{"formula": "SrCa2Ga", "sg": "P4/mmm", "case": "(110) face, d_slab = 7.9 Å", "xc": "DFT-PBEsol", "work function [eV]": 2.86}
{"formula": "Y3NiAl3Ge2", "sg": "P-62m", "case": "(10-10) surface, 6.0 Å film", "xc": "GAM", "work function [eV]": 3.27}
{"formula": "Mo3Zn2N", "sg": "P4132", "case": "(001) surface, 6.7 Å film", "xc": "r2SCAN+D3(BJ)", "work function [eV]": 4.27}
{"formula": "ordered NbPtSe1.5S0.5Te2", "case": "ultrathin sheet", "xc": "rSCAN", "remark": "doubtful", "work function [eV]": 4.59}
{"formula": "SrNbO3", "sg": "Pnma", "case": "(001) face, d_slab = 8.5 Å", "xc": "r2SCAN+D3(BJ)-ATM", "work function [eV]": 2.78}
{"formula": "GaGe2Sb", "sg": "I-42d", "case": "(110) face, d_slab = 10.4 Å", "xc": "DFT (LDA)", "work function [eV]": 4.49}
{"formula": "NiCuTe", "sg": "F-43m", "case": "(110) face, d_slab = 6.1 Å", "xc": "DFT (LDA)", "work function [eV]": 4.99}
{"formula": "Y6Rh5Ga", "sg": "Immm", "case": "(001) face, d_slab = 7.2 Å", "xc": "hybrid DFT (HSE06)", "work function [eV]": 3.51}
{"formula": "Ti2NbSi6", "sg": "C222", "case": "(001) face, d_slab = 6.6 Å", "xc": "hybrid DFT (HSE06)", "work function [eV]": 3.88}
{"formula": "Ba2NiCu", "sg": "R3m", "case": "(11-20) face, d_slab = 4.3 Å", "xc": "SOGGA", "work function [eV]": 2.49}
{"formula": "Ni3GeSi", "sg": "P-6m2", "case": "(11-20) face, d_slab = 9.5 Å", "xc": "hybrid DFT (HSE06)", "work function [eV]": 4.97}
{"formula": "SrIrNiZn", "case": "(11-20)-oriented film, roughly 8 Å in thickness, outermost Ir sites occupied by Co", "xc": "DFT-PBEsol", "work function [eV]": 3.73}
{"formula": "YNi2SiP", "sg": "I4mm", "case": "(100) face, d_slab = 7.7 Å", "xc": "DFT (r2SCAN)", "work function [eV]": 4.13}
{"formula": "MgPtPdAl", "sg": "F-43m", "case": "(110) face, d_slab = 4.4 Å", "xc": "DFT-PBEsol", "work function [eV]": 4.24}
{"formula": "La2ScAg", "sg": "P4mm", "case": "(110) surface, 5.0 Å film", "xc": "r2SCAN+SOC", "work function [eV]": 2.94}
{"formula": "TaMoS2Se2", "sg": "Pmc21", "case": "sheet, 4 layers", "xc": "HSE06+D3(BJ)", "remark": "doubtful", "work function [eV]": 5.95}
{"formula": "CsPtF6", "sg": "R-3m", "case": "(11-20) surface, 8.0 Å film", "xc": "hybrid DFT (HSE06)", "work function [eV]": 8.95}
{"formula": "VNi2Zn", "sg": "P4/mmm", "case": "(110) face, d_slab = 7.2 Å", "xc": "DFT (r2SCAN)", "work function [eV]": 4.59}
{"formula": "ZrAuGa", "case": "(11-20)-oriented film, roughly 9 Å in thickness, outermost Au sites occupied by Ag", "xc": "HSEsol", "work function [eV]": 4.48}
{"formula": "CsCu5Se3", "sg": "Pmma", "case": "(100) face, d_slab = 9.9 Å", "xc": "DFT-PBEsol", "work function [eV]": 4.13}
{"formula": "Ag2Cu5", "sg": "I4/mmm", "case": "(100) face, d_slab = 4.1 Å", "xc": "BLYP", "work function [eV]": 3.71}
{"formula": "ruthenium monoboride", "case": "(10-10)-oriented film, roughly 12 Å in thickness, outermost B sites occupied by P", "xc": "DFT (r2SCAN)", "work function [eV]": 5.16}
{"formula": "Ti2Ir", "sg": "I4/mmm", "case": "(100) face, d_slab = 4.6 Å", "xc": "DFT-PBEsol", "work function [eV]": 4.08}
{"formula": "ScGeBiTe4", "case": "Br substituting for Te (next to 3 Bi) in a sheet, 1 in 16", "xc": "DFT (r2SCAN)", "remark": "doubtful", "work function [eV]": 5.13}
{"formula": "Li2HgHF6", "sg": "C2/m", "case": "(100) surface, 5.6 Å film", "xc": "DFT-PBEsol", "work function [eV]": 7.75}
{"formula": "SnSb3Te6", "case": "chlorine dopant on a tellurium site (site 3 of 6) in a sheet, site fraction 1/12", "xc": "DFT (r2SCAN)", "remark": "doubtful", "work function [eV]": 4.93}
{"formula": "TaRu3", "case": "(0001)-oriented film, ~9 Å thick", "xc": "DFT-PBEsol", "work function [eV]": 4.68}
{"formula": "Ni3ZnAl2", "sg": "P4/mmm", "case": "(110) surface, 6.1 Å film", "xc": "DFT-PBEsol", "work function [eV]": 4.84}
{"formula": "ZrTaAlC", "sg": "P6_3mc", "case": "(10-10) face, d_slab = 5.5 Å", "xc": "DFT (r2SCAN)", "work function [eV]": 4.26}
{"formula": "AuAl", "sg": "Pnma", "case": "(010) face, d_slab = 5.3 Å", "xc": "hybrid DFT (HSE06)", "work function [eV]": 4.16}
{"formula": "gadolinium nickelate", "sg": "Pnma", "case": "(100) face, d_slab = 10.9 Å", "xc": "hybrid DFT (HSE06)", "remark": "doubtful: the result may owe much to the strain of another method's geometry", "work function [eV]": 5.97}
{"formula": "Ti3Ir2Zn3", "sg": "P-62m", "case": "(10-10) face, d_slab = 18.1 Å", "xc": "mTASK", "work function [eV]": 3.48}